## SrMg2N2 (strontium magnesium nitride) (P-3m1)
r2SCAN results
elongation of the equilibrium shape: 1.13
flatness of the equilibrium shape: 1
share of the equilibrium shape on its main form of face: 89 %
mean surface energy of the equilibrium shape: 0.86 J/m²
formation energy of a 5 nm particle: -0.761 eV per atom
sphericity of the equilibrium shape: 0.836

## CoAl6Si2 (cobalt aluminum silicide) (P-62m)
r2SCAN results
elongation of the equilibrium shape: 1.25
flatness of the equilibrium shape: 1
share of the equilibrium shape on its main form of face: 52 %
mean surface energy of the equilibrium shape: 1.035 J/m²
formation energy of a 5 nm particle: 0.025 eV per atom
sphericity of the equilibrium shape: 0.94

## BaIn2Sb4 (Pnma)
r²SCAN+rVV10 results
elongation of the equilibrium shape: 1.16
flatness of the equilibrium shape: 1.14
share of the equilibrium shape on its main form of face: 26 %
mean surface energy of the equilibrium shape: 0.56 J/m²
formation energy of a 5 nm particle: -0.353 eV per atom
sphericity of the equilibrium shape: 0.93

## Rb2AgHg2Cl8 (rubidium silver mercury chloride) (C2/m)
r²SCAN+rVV10 results
elongation of the equilibrium shape: 1.139
flatness of the equilibrium shape: 1.12
share of the equilibrium shape on its main form of face: 29 %
mean surface energy of the equilibrium shape: 0.21 J/m²
formation energy of a 5 nm particle: -1.225 eV per atom
sphericity of the equilibrium shape: 0.92

## orthorhombic Ba2O4Si
r2SCAN results
elongation of the equilibrium shape: 1.02
flatness of the equilibrium shape: 1.16
share of the equilibrium shape on its main form of face: 24 %
mean surface energy of the equilibrium shape: 0.79 J/m²
formation energy of a 5 nm particle: -3.163 eV per atom
sphericity of the equilibrium shape: 0.937

## Ti6Ga2C (P4/mmm)
r2SCAN results
elongation of the equilibrium shape: 1
flatness of the equilibrium shape: 1
share of the equilibrium shape on its main form of face: 29 %
mean surface energy of the equilibrium shape: 2.04 J/m²
formation energy of a 5 nm particle: -0.293 eV per atom
sphericity of the equilibrium shape: 0.95

## InHf3N2 (indium hafnium nitride) (P63/mmc)
r²SCAN+rVV10 results
elongation of the equilibrium shape: 1.09
flatness of the equilibrium shape: 1
mean surface energy of the equilibrium shape: 2.009 J/m²
formation energy of a 5 nm particle: -1.199 eV per atom
sphericity of the equilibrium shape: 0.94

## NiTh4S3 (nickel thorium sulfide) (I4/mmm)
r²SCAN+rVV10 results
elongation of the equilibrium shape: 1
flatness of the equilibrium shape: 1.02
mean surface energy of the equilibrium shape: 1.24 J/m²
formation energy of a 5 nm particle: -1.423 eV per atom
sphericity of the equilibrium shape: 0.87
share of the equilibrium shape on {001}: 24 %

## BaO6PbSi2 (Cmcm)
r²SCAN+rVV10 results
elongation of the equilibrium shape: 1.22
flatness of the equilibrium shape: 1.21
share of the equilibrium shape on its main form of face: 23 %
mean surface energy of the equilibrium shape: 1.03 J/m²
formation energy of a 5 nm particle: -2.737 eV per atom
sphericity of the equilibrium shape: 0.93

## Ti3ZnN (titanium zinc nitride) (Cmcm)
r2SCAN results
elongation of the equilibrium shape: 1.04
flatness of the equilibrium shape: 1.17
share of the equilibrium shape on its main form of face: 30 %
mean surface energy of the equilibrium shape: 2.17 J/m²
formation energy of a 5 nm particle: -0.772 eV per atom
sphericity of the equilibrium shape: 0.94

## AsNdORu (P4/nmm)
r2SCAN results
elongation of the equilibrium shape: 1
flatness of the equilibrium shape: 1.31
share of the equilibrium shape on its main form of face: 28 %
mean surface energy of the equilibrium shape: 1.38 J/m²
formation energy of a 5 nm particle: -1.827 eV per atom
sphericity of the equilibrium shape: 0.94

## Au-Zn compound Au7Zn (Fm-3m)
r²SCAN+rVV10 results
elongation of the equilibrium shape: 1
flatness of the equilibrium shape: 1
mean surface energy of the equilibrium shape: 1.269 J/m²
formation energy of a 5 nm particle: 0.112 eV per atom
sphericity of the equilibrium shape: 0.97

## BaGe3 (barium germanide) (P63/mmc)
r²SCAN+rVV10 results
elongation of the equilibrium shape: 1
flatness of the equilibrium shape: 1.35
share of the equilibrium shape on its main form of face: 43 %
mean surface energy of the equilibrium shape: 0.586 J/m²
formation energy of a 5 nm particle: -0.299 eV per atom
sphericity of the equilibrium shape: 0.95

## Y5Re2O12 (yttrium rhenium oxide) (C2/m)
r2SCAN results
elongation of the equilibrium shape: 1.19
flatness of the equilibrium shape: 1.2
share of the equilibrium shape on its main form of face: 52 %
mean surface energy of the equilibrium shape: 1.20 J/m²
formation energy of a 5 nm particle: -3.052 eV per atom
sphericity of the equilibrium shape: 0.89

## SrMo6Te6 (strontium molybdenum telluride) (P-6)
r²SCAN+rVV10 results
elongation of the equilibrium shape: 2.99
flatness of the equilibrium shape: 1
mean surface energy of the equilibrium shape: 0.49 J/m²
formation energy of a 5 nm particle: -0.415 eV per atom
sphericity of the equilibrium shape: 0.83

## Sr2CuO4 (I4/mmm)
r²SCAN+rVV10 results
remark: with most of the surface rearranged
elongation of the equilibrium shape: 1
flatness of the equilibrium shape: 1.35
share of the equilibrium shape on its main form of face: 50 %
mean surface energy of the equilibrium shape: 1.03 J/m²
formation energy of a 5 nm particle: -1.984 eV per atom
sphericity of the equilibrium shape: 0.91